Zr diffusion along the coincidence-site-lattice interface between Cu(111) and Al-terminated α-Al2O3(0001), near-coincidence 13:4 cell, rotated through 13.9°, Al2O3 layer under -4.2% and -4.2% in-plane strain / PBEsol (remark: the same calculation in r2SCAN missed its lab check; an idealized interface; the cell's two interfaces act on each other across the thin layer) / ΔE_sub of Zr relative to the most stable Zr state there: 0.43 eV / relative stability of the Zr_Cu–V_Cu pair (energy above the most stable Zr state there): 0.00 eV